Computed values

LuVₓNi₁₋ₓO₃ (x = 0.25) (Pnma), chemically disordered alloy by r2SCAN+U → average volume per atom 11 A^3/atom
sodium silicide (NaSi) (C2/c), aluminum atom occupying a silicon lattice site (Al_Si), Wyck. 8f, x/a = 0.1, y/b = 0.46, z/c = 0.86 by HSE06 (remark: further charges may be stable) → (0/+) level relative to the valence band maximum 0.24 eV, (0/+) level's depth below the conduction band minimum 1.44 eV, (−/0) level relative to the valence band maximum 0.64 eV, (−/0) level's depth below the conduction band minimum 1.04 eV
magnesium germanium nitride (MgGeN₂) (I4̄2d), germanium-on-nitrogen antisite (Ge_N) by DD-RSH-CAM → (+/3+) level relative to the valence band maximum 1.38 eV, (+/3+) level's depth below the conduction band minimum 3.23 eV, (0/+) level relative to the valence band maximum 2.05 eV, (0/+) level's depth below the conduction band minimum 2.56 eV, (−/0) level relative to the valence band maximum 3.26 eV, (−/0) level's depth below the conduction band minimum 1.35 eV
SnGeO4 (I41md), Ho on Sn's site, in the growth that favours it most by r2SCAN with HSE06 band edges (remark: further charges may be stable) → formation energy with the Fermi level at midgap 2.68 eV